HSE06 run on polar orthorhombic Hf0.5Zr0.5O2 containing Si on 6.25% of cation sites and uncompensated V_O on 3.12% of O sites, zero external stress, random alloy modelled by one Hf15Zr15Si2O62 SQS (remark: not checked against measurements; the polar phase is strongly distorted) finished: computed band gap (counting any defect levels) = 2.25 eV
HISS + one-dimensional multiphonon theory with HSE06 coupling run on elemental silicon (Si), point defect Co_Si, total magnetic moment 2 μB for q = -1 and 3 μB for q = -2 (remark: such values missed their lab check badly, and real capture can be far faster) finished: direct multiphonon capture cross-section at 300 K (electron capture at charge -1) = 2.1e-19 cm²
r2SCAN+rVV10//rev-vdW-DF2 run on surface reaction CH3CH(ads) + O(ads) → CH2CH(ads) + OH(ads) on Ru(10-11) (remark: not checked against measurements) finished: reaction energy (each species adsorbed separately) = 0.26 eV
r2SCAN-D4//ωB97X-D3(BJ) run on gaseous F2, name: fluorine finished: adiabatic ionization energy = 15.32 eV